## amorphous SiO2 with 4.1 OH/nm², band of the O-C stretch of CH3 bonded to O (mixed with the Si-O stretch of O bonded to Hf and Si; the 3rd highest in wavenumber of 3 such; 2 modes per cell) at the reacting site before the step O-H* + O-Hf(OMe)3* → (O)2Hf(OMe)2* + MeOH (earlier: Hf(OMe)4 monomer binds at O-H and loses OMe as MeOH), simulation cell of 1.5 nm²
DFT-PBEsol results
remark: not checked against measurements; one small patch, and a learned potential made the glass
surface-normal component of the infrared intensity per cell: 330 km/mol